gaseous RuCl3(NH2), name: amidotrichlororuthenium
functional: ωB97M-V//ωB97X-D3(BJ)
remark: not checked against measurements
IE_v: 9.24 eV
adiabatic ionization energy: 9.11 eV
vertical electron affinity (VEA): 2.27 eV

intermediate of the gas-phase protolysis Pt(MeCp)(CH3)3 + HCOOH → Pt(HCOO)(MeCp)(CH3)2 + CH4, singlet, whose only reacting bonds are the old Pt-C and the new H-C
functional: ωB97X-D3(BJ)
Pt-C internuclear distance for the bond broken in going from reactants to products: 2.47 Å
bond order (Mayer) of the Pt–C bond broken on going from reactants to products: 0.39
H-O internuclear distance for the bond broken in going from reactants to products: 2.68 Å
bond order (Mayer) of the H–O bond broken on going from reactants to products: 0.00
Pt–O distance (bond formed in the reaction): 3.15 Å
Pt–O Mayer BO (bond made in the reaction): 0.11

amorphous InGaZnO4 of low density (5.53 g/cm³), H atom (of a hydroxyl; nearest O at 0.972 and 2.15 Å; its O has Ga at 1.95 Å (which has 4 O), Zn at 2.19 Å (4 O), In at 2.39 Å (6 O)) at interstitial H (charge -1; as a hydroxyl; nearest metals In at 2.5 Å, Ga at 2.5 Å, Ga at 2.6 Å, Zn at 2.6 Å and In at 3.1 Å)
functional: LAK on r²SCAN geometries
remark: such values missed their lab check, which had only other elements; a learned potential made the glass; metals trap two of the electrons, and in HSE06 such forms are almost never as stable as charge +1; includes a lasting rearrangement of the glass
C_Q (e²qQ/h) of ²H: 0.278 MHz
EFG asymmetry parameter η: 0.03

reaction chain-C6* → CCCCC* + C* on Si-terminated C54-TiSi2(111), chain-C6: a chain of bare carbon atoms
functional: r²SCAN+rVV10//rev-vdW-DF2
remark: the same calculation in rev-vdW-DF2 missed its lab check; the surface itself rearranges
activation energy (Ea) relative to the adsorbed reactant state: 1.38 eV

polar orthorhombic (Pca21) Hf0.5Zr0.5O2 with Ge on 6.25% of the cation sites, clamped to the polar phase's (111) plane at -1% biaxial strain, in its own lowest orientation, one quasi-random Hf15Zr15Ge2O64 cell
functional: r²SCAN+rVV10
Bader charge of Ge (average): 2.52 e
Bader charge of Hf (average): 2.73 e
Bader charge of Zr (average): 2.69 e
Bader charge of O (average): -1.35 e

rutile tin dioxide, v_O defect, in its lowest form at each charge
functional: hybrid DFT (HSE06)
remark: not checked against measurements
relaxation volume in charge state 0: 1.0 Å³
rate of change of formation energy with (001) in-plane biaxial tensile strain at charge 0: -29 meV/%
slope of defect formation energy vs. axial tensile strain, uniaxial stress in the [100] direction, q = 0: -6 meV/%

amorphous In-Ga oxide (In:Ga = 1:1), O atom (bonded to 2 In and 1 Ga; 2.37 Å from the defect) at an O vacancy holding one H (charge +1; as H on metal; the missing O was bonded to 4 In; nearest metals In at 2.2 Å, In at 2.3 Å, In at 2.4 Å, In at 2.5 Å and In at 3.7 Å)
functional: DFT (r2SCAN)
remark: such values missed their lab check; a learned potential made the glass
oxygen-17 quadrupolar coupling C_Q: 4.97 MHz
EFG asymmetry parameter η: 0.24

single Pt atom on freestanding pristine monolayer GaS
functional: rev-vdW-DF2 on r²SCAN+rVV10 geometries
remark: not checked against measurements; a trap on the path costs more to leave
out-of-plane migration barrier through the layer from the landing site: 0.90 eV

alpha-quartz silica [P3221, #154], Os_Si defect, charge +1, spin 1/2, about C2 symmetry, nucleus: Si with 4 O at 1.59 to 1.67 Å, 3.18 Å from the atom with the most spin, mean of 2 alike
functional: PBEsol on HSE06 geometries
spin-up minus spin-down electron count in the atom's Voronoi cell: 0.004 electrons

the aqueous oxidation of the Ge-Si bond of GeH2(SiH3)-SiH3 (a cluster model of SiGe) by H2O2, 3 further explicit waters, etchant at 1 mol/L, an alternative to the lowest path found, one-step oxidation
functional: r²SCAN-D4/SMD//B3LYP-D4
remark: this method missed its lab check; ωB97M-V's barriers for Ge and SiGe are far above those from measured etch rates
effective activation Gibbs energy at 25 °C (maximum rise above the lowest preceding minimum, reactants included): 86.0 kJ/mol

Ge in place of one Mo atom in the top plane of the stepped Mo(321) surface
functional: rev-vdW-DF2
remark: this method missed its lab check on pure metals
substitutional formation energy E_form (Ge supplied by solid germanium, Mo removed to solid molybdenum): -1.94 eV
E_segr from a like site at 4.0 Å depth to this site (negative if exothermic): -2.07 eV

bare Ru(0001), reaction RuO4 → RuO3* + O* at a full inhibitor layer of methanesulfonic acid (bound by MeSO3H → CH3SO3* + ½ H2; 5.7 per nm²), 1.57 nm² cell
functional: optB88-vdW//r²SCAN+rVV10
remark: not checked against measurements; includes a rearrangement of the surface; the inhibitors move aside, over an unknown barrier; the top may be a constrained point on the way into the layer
ΔETS (vs. separated reactants): 0.94 eV
change in transition-state energy due to the inhibitor (inhibited − uninhibited, most favorable site on each): 5.50 eV

adsorbed-state conversion of Ti(NH2)Cl4 into Ti(HCl)(NH)Cl3 on (100)-oriented TiN with nitrogen/titanium surface termination
functional: harmonic transition-state theory on RPBE//rev-vdW-DF2
lg(k_fwd/s⁻¹) at 200 °C: 1.3
lg(k_fwd/s⁻¹) at 300 °C: 3.5
lg(k_fwd/s⁻¹) at 400 °C: 5.1
log10 of the reverse rate constant in s⁻¹ at 300 °C: 11.6

gas-phase reaction [Mg(NEt2)2]2 → 2 Mg(NEt2)2
functional: a collision-limit estimate on ωB97M-V//PBE0-D3(BJ)
remark: not checked against measurements
log₁₀ of the upper-bound high-pressure-limit rate coefficient in s⁻¹ at 200 °C: -4.1
log₁₀ of the upper-bound high-pressure-limit rate coefficient in s⁻¹ at 300 °C: 0.2
log₁₀ of the upper-bound high-pressure-limit rate coefficient in s⁻¹ at 400 °C: 3.3

Al/Sb co-substituted anatase TiO2 with 1 Al and 1 Sb on the Ti sublattice per 16 f.u., lowest arrangement found, stress-free, space group Pmm2
functional: DD-PBE0 on r²SCAN+rVV10 geometries
remark: not checked against measurements
theoretical bandgap energy: 3.64 eV

La2Ir7 [R-3m], r2SCAN structure
functional: DFT-PBEsol
(ρ₀λ)_a, constant mean free path: 14.4 ×10⁻¹⁶ Ω m²
c-axis ρ₀λ figure of merit in the constant-mean-free-path approximation: 20.0 ×10⁻¹⁶ Ω m²
product of bulk resistivity and electron mean free path ρ0λ (constant λ, conductivity averaged over directions): 15.9 ×10⁻¹⁶ Ω m²